At the BEEF-vdW + harmonic transition-state theory on rescaled rev-vdW-DF2 geometries and vibrations level, penetration of atomic nitrogen into the aluminum-terminated (110) surface of Al3Ti (5.7 nitrogen adatoms per square nanometer (4 per cell), all left on the surface but the most weakly bound, which moves from its best surface site to its best buried site no deeper than 2.15 Å) (remark: not checked against measurements) shows a lg(k/s⁻¹) at 200 °C of 8.5, a lg(k/s⁻¹) at 300 °C of 9.3 and a lg(k/s⁻¹) at 400 °C of 9.8.

At the r2SCAN level, interstitial O near the Al2SiO5/GaN(0001) interface (1.3 Å into the GaN from interface 2, the N face, (000-1), of GaN against Al2SiO5, bonded to 4 Ga at charge +2, bonded to 3 Ga at charge -2) (remark: one site in one model; a metastable level in HSE06; includes a wider rearrangement of the stack; the defect moves or rebonds away from this site; its depth differs with its charge; the same calculation in HSE06 missed its lab check) shows a (+2/+1) charge transition level above the VBM of GaN of 1.14 eV.